With HSE06@PBE, we obtain for Ga8Se5S3 (P3m1) (ε_biax = +2% in the (0001) plane, all other strains zero) a computed E_g (direct) of 1.562 eV.

Calculations on Mg3Hg4Se2Te5 (R3m) (+1.6% uniaxial strain along [0001]) with HSE yield a computed E_g (direct) of 0.520 eV, an energy difference ΔE with respect to the unstrained lattice of 1.407 meV/atom and a σ (uniaxial, tension positive) of 0.880 GPa.

Calculations on K2PdNiH6 (P-3m1) with HSE (remark: doubtful) yield a computed E_g (direct) of 0.901 eV.

Calculations on CuAl3In2Se8 (P-4) with r²SCAN yield a computed E_g (direct) of 1.032 eV.